{"compound": "mono-H-terminated Si(100)-(2×1) (one H bonded to each dimer atom)", "system": "etch step (*Si)2(*SiH)Si(OH) + HF(g) → (*Si)2SiF(OH) + *SiH2 (HF breaking the Si-Si dimer bond), 1.18 nm² surface cell", "method": "transition-state theory on r2SCAN+rVV10", "remark": "this method missed its lab check on barriers", "log10 of the reaction rate per free site (s⁻¹) from the gas at 1 Torr and 25 °C": -13.7, "log10 of the reaction rate per free site (s⁻¹) from the gas at 1 Torr and 250 °C": -6.6, "log10 of the reaction rate per free site (s⁻¹) from the gas at 1 Torr and 600 °C": -2.7, "common logarithm of the elementary-step rate constant in s⁻¹ at 25 °C, referenced to the adsorbed state": -12.2, "common logarithm of the elementary-step rate constant in s⁻¹ at 250 °C, referenced to the adsorbed state": -1.5, "common logarithm of the elementary-step rate constant in s⁻¹ at 600 °C, referenced to the adsorbed state": 4.2}
{"compound": "Cl-terminated Ge(001)-(2×1)", "system": "reaction SiCl2(g) + Cl* → SiCl3* (insertion in a surface bond) at a surface Ge atom, 2.56 nm² surface cell", "method": "transition-state theory on HSE06-D3(BJ)//r2SCAN+rVV10", "remark": "not checked against measurements", "log10 of the reaction rate per free site in s⁻¹ from the gas at 1 Torr and 300 °C": 3.0, "log10 of the reaction rate per free site in s⁻¹ from the gas at 1 Torr and 400 °C": 2.8, "log10 of the reaction rate per free site in s⁻¹ from the gas at 1 Torr and 500 °C": 2.6, "log k (base 10, s⁻¹) referenced to the adsorbed state, T = 300 °C": 10.9, "log k (base 10, s⁻¹) referenced to the adsorbed state, T = 400 °C": 11.0, "log k (base 10, s⁻¹) referenced to the adsorbed state, T = 500 °C": 11.1}
{"compound": "clean germanium (001) surface with a 2×1 reconstruction", "system": "reaction GeH4(g) → GeH3* + H* (dissociative adsorption; GeH3 goes to the Ge atom and H to the Si atom) at the two atoms of one dimer (bare Ge and bare Si), 2.56 nm² surface cell", "method": "transition-state theory on r2SCAN+rVV10", "remark": "this method missed its lab check on barriers", "log10 of the reaction rate per free site in s⁻¹ from the gas at 1 Torr and 300 °C": 2.5, "log10 of the reaction rate per free site in s⁻¹ from the gas at 1 Torr and 400 °C": 2.6, "log10 of the reaction rate per free site in s⁻¹ from the gas at 1 Torr and 500 °C": 2.7, "log k (base 10, s⁻¹) referenced to the adsorbed state, T = 300 °C": 8.7, "log k (base 10, s⁻¹) referenced to the adsorbed state, T = 400 °C": 9.2, "log k (base 10, s⁻¹) referenced to the adsorbed state, T = 500 °C": 9.6}
{"compound": "bare anatase TiO2(101)", "system": "etch step CH3F(g) → CH3 (on 1 O) + F (on 1 Ti) (CH3F breaking its C-F bond), 1.16 nm² surface cell", "method": "transition-state theory on RPBE//r2SCAN+rVV10", "remark": "not checked against measurements", "log10 of the reaction rate per free site (s⁻¹) from the gas at 1 Torr and 25 °C": -29.0, "log10 of the reaction rate per free site (s⁻¹) from the gas at 1 Torr and 250 °C": -15.9, "log10 of the reaction rate per free site (s⁻¹) from the gas at 1 Torr and 600 °C": -8.7}
{"compound": "hydroxylated α-Al2O3(0001), with 15.3 bridging OH per nm²", "system": "reaction O-H* + B2H6 → O-B2H5* + H2 (first ligand exchange), 1.37 nm² cell", "method": "transition-state theory on rev-vdW-DF2//r2SCAN+rVV10", "remark": "r2SCAN+rVV10 missed its lab check on barriers; a lower path may exist; other bonds change too", "log10 of the reaction rate per free site in s⁻¹ from the gas at 1 Torr and 100 °C": -14.6, "log10 of the reaction rate per free site in s⁻¹ from the gas at 1 Torr and 200 °C": -11.1, "log10 of the reaction rate per free site in s⁻¹ from the gas at 1 Torr and 300 °C": -8.8, "log10 of the reaction rate per free site in s⁻¹ from the gas at 1 Torr and 400 °C": -7.2}
{"compound": "amorphous SiO2 with a surface OH concentration of 4.1 per nm²", "system": "reaction O-SiH(NMe2)2* + H2O → O-SiH(NMe2)(OH)* + HNMe2 (co-reactant's ligand exchange; following O-H* + SiH(NMe2)3 → O-SiH(NMe2)2* + HNMe2; the grafted Si is bonded to one O of the surface), 1.45 nm² surface cell", "method": "transition-state theory on RPBE//r2SCAN+rVV10", "remark": "r2SCAN+rVV10 missed its lab check on barriers; a higher saddle may lie on the way; one patch of a glass that a learned potential made", "log10 of the reaction rate per free site in s⁻¹ from the gas at 1 Torr and 100 °C": -0.4, "log10 of the reaction rate per free site in s⁻¹ from the gas at 1 Torr and 200 °C": 0.3, "log10 of the reaction rate per free site in s⁻¹ from the gas at 1 Torr and 300 °C": 0.8, "log10 of the reaction rate per free site in s⁻¹ from the gas at 1 Torr and 400 °C": 1.2}
{"compound": "otherwise H-covered 4H-SiC(0001)", "system": "reaction N2(g) → N2* (addition to dangling bonds; one N atom bonds to each site) at two neighbouring top atoms (bare Si and bare Si), 0.98 nm² cell", "method": "transition-state theory on r2SCAN+rVV10", "remark": "this method missed its lab check on barriers; a spin crossing wasn't calculated; its electronic state is in doubt", "log10 of the reaction rate per free site in s⁻¹ from the gas at 1 Torr and 1100 °C": 3.5, "log10 of the reaction rate per free site in s⁻¹ from the gas at 1 Torr and 1350 °C": 3.6, "log10 of the reaction rate per free site in s⁻¹ from the gas at 1 Torr and 1600 °C": 3.7}
{"compound": "InP(001)-(2×2), H-covered", "system": "reaction GaCH3(g) + H* → GaH(CH3)* (insertion in a surface bond) at a surface P atom, one H per dimer, 1.39 nm² cell", "method": "transition-state theory on RPBE//r2SCAN+rVV10", "remark": "not checked against measurements", "log10 of the reaction rate per free site in s⁻¹ from the gas at 1 Torr and 400 °C": -0.5, "log10 of the reaction rate per free site in s⁻¹ from the gas at 1 Torr and 550 °C": 0.0, "log10 of the reaction rate per free site in s⁻¹ from the gas at 1 Torr and 700 °C": 0.5}
{"compound": "NH2/NH-terminated β-Si3N4(0001) (6.0 NH2/nm², 6.0 NH/nm²)", "system": "etch step (*N)2(*NH)Si(OH) + HF(g) → (*N)2(*NH)SiF + H2O(g) (HF replacing OH), 1.50 nm² surface cell", "method": "transition-state theory on HSE06-D3(BJ)//r2SCAN+rVV10 with a ωB97M-V cluster correction", "remark": "r2SCAN+rVV10 missed its lab check on barriers", "log10 of the reaction rate per free site in s⁻¹ from the gas phase at 1 Torr and 250 °C": -8.1, "log10 of the reaction rate per free site in s⁻¹ from the gas phase at 1 Torr and 600 °C": -3.9, "decadic logarithm of the barrier-crossing rate constant in s⁻¹ from the adsorbed state at 25 °C": -16.6, "decadic logarithm of the barrier-crossing rate constant in s⁻¹ from the adsorbed state at 250 °C": -4.3, "decadic logarithm of the barrier-crossing rate constant in s⁻¹ from the adsorbed state at 600 °C": 2.2}
{"compound": "H-passivated GaN(0001)", "system": "reaction GaCl(g) + H* → GaHCl* (insertion in a surface bond) at a surface Ga atom, 75% H coverage of the top-layer atoms, lateral cell area 1.05 nm²", "method": "transition-state theory on ωB97M-V//r2SCAN+rVV10", "remark": "not checked against measurements", "log10 of the reaction rate per free site in s⁻¹ from the gas at 1 Torr and 700 °C": -0.5, "log10 of the reaction rate per free site in s⁻¹ from the gas at 1 Torr and 900 °C": 0.0, "log10 of the reaction rate per free site in s⁻¹ from the gas at 1 Torr and 1100 °C": 0.3, "log k (base 10, s⁻¹) referenced to the adsorbed state, T = 700 °C": 1.9, "log k (base 10, s⁻¹) referenced to the adsorbed state, T = 900 °C": 3.8, "log k (base 10, s⁻¹) referenced to the adsorbed state, T = 1100 °C": 5.2}
{"compound": "ZnF2(110)", "system": "ligand transfer F* + SiHCl(CH3)2 → Cl* + SiHF(CH3)2, which hands Cl to a top Zn atom (originally bonded to 5 F), 1.65 nm² cell", "method": "transition-state theory on ωB97M-V//r2SCAN+rVV10", "remark": "r2SCAN+rVV10 missed its lab check on barriers", "log10 of the reaction rate per free site (s⁻¹) from the gas at 1 Torr and 150 °C": 2.0, "log10 of the reaction rate per free site (s⁻¹) from the gas at 1 Torr and 250 °C": 1.7, "log10 of the reaction rate per free site (s⁻¹) from the gas at 1 Torr and 350 °C": 1.5, "common logarithm of the elementary-step rate constant in s⁻¹ at 150 °C, referenced to the adsorbed state": 2.6, "common logarithm of the elementary-step rate constant in s⁻¹ at 250 °C, referenced to the adsorbed state": 4.5, "common logarithm of the elementary-step rate constant in s⁻¹ at 350 °C, referenced to the adsorbed state": 5.8}
{"compound": "fluorinated m-HfO2(-111) with 18.3 F/nm²", "system": "ligand transfer F* + SiCl3(CH3) → Cl* + SiFCl2(CH3), which hands Cl to a top Hf atom (originally bonded to 5 F and 3 O), 1.31 nm² surface cell", "method": "transition-state theory on ωB97M-V//r2SCAN+rVV10", "remark": "r2SCAN+rVV10 missed its lab check on barriers; the products lie above the transition state; the starting site has a lower form; the surface is metastable, as it has a lower form", "log10 of the reaction rate per free site (s⁻¹) from the gas at 1 Torr and 150 °C": -6.8, "log10 of the reaction rate per free site (s⁻¹) from the gas at 1 Torr and 250 °C": -5.5, "log10 of the reaction rate per free site (s⁻¹) from the gas at 1 Torr and 350 °C": -4.7, "common logarithm of the elementary-step rate constant in s⁻¹ at 150 °C, referenced to the adsorbed state": -1.1, "common logarithm of the elementary-step rate constant in s⁻¹ at 250 °C, referenced to the adsorbed state": 1.2, "common logarithm of the elementary-step rate constant in s⁻¹ at 350 °C, referenced to the adsorbed state": 2.8}